First-principles data

crystal, system, functional, remark, reaction energy ΔE for taking up the ligand [eV]
pristine α-Al₂O₃(0001), "reaction AlCl3(CO)* + CO(g) → AlCl3(CO)2* at a top Al atom (originally bonded to 3 O), simulation cell with a 1.37 nm² cross-section parallel to the surface", r²SCAN+rVV10, not checked against measurements; a state may be metastable; the last uptake includes an O atom's return to its site, -0.03